Calculated properties

Calculations on a neutral As monovacancy (VAs) (site 1 of 3) in Al6PAs5 (space group P-4m2) (48-atom simulation cell) with DFT-LDA yield a highest spin magnetic moment among all atomic sites of 0.042 μB. Calculations on a neutral Zr monovacancy (VZr) (site 2 of 2) in hafnium zirconium molybdenum carbide (Hf2Zr2MoC5) (space group R3m) (30 atoms per supercell, pure elements as reference) with PET-MAD-S 1.6 (machine-learned potential) yield a defect formation enthalpy ΔH_f of 8.9 eV. With r²SCAN, we obtain for the (100) face of yttrium germanide (Y3Ge2) (space group P4/mbm) (thickness t = 11.3 Å) a computed E_gap of 0.0 eV. With GGA-PBEsol, we obtain for neutral Mo on the Ta site (MoTa) (site 1 of 2) in tantalum tungsten molybdenum silicide (Ta2W2MoSi10) (space group Fmm2) (45-atom simulation cell) a near-Fermi-level density of states (DOS, window half-width ≈ 0.4 eV) of 0.229 states/eV per atom. Calculations on neutral Te on the Bi site (TeBi) (site 1 of 2) in indium bismuth telluride (InBi4Te7) (space group P-3m1) (36 atoms per supercell, pure elements as reference) with rVV10 yield a defect formation enthalpy ΔH_f of 0.7 eV. Calculations on Ge3Si2 (space group I41/amd) with r²SCAN yield an a of 3.944 angstrom and a lattice constant c of 27.81 angstrom. With PBEsol+DMFT, we obtain for the (001) surface of CrAl2 (space group I41/amd) (17.3 Å film) a computed E_gap of 0.0 eV. Calculations on a neutral Mn monovacancy (VMn) in cesium manganese selenide (Cs2MnSe2) (space group Ibam) (30-atom simulation cell) with PBEsol+DMFT (remark: not the ground state) yield a largest screened d-shell local moment in the paramagnetic phase of 4.750 μB and a largest instantaneous d-shell moment m_inst of 4.776 μB.